TaB2 [P6/mmm], O migration by the interstitial mechanism, at the highest saddle for diffusion in three dimensions, O next to 2 B and 3 Ta; r²SCAN (remark: the real crystal is probably full of vacancies, unlike this ideal one); shortest O-B interatomic distance 1.84 Å; shortest O-Ta interatomic distance 2.02 Å; distance between the O atom and the closest B site of the perfect lattice 1.65 Å; oxygen hopping distance 1.03 Å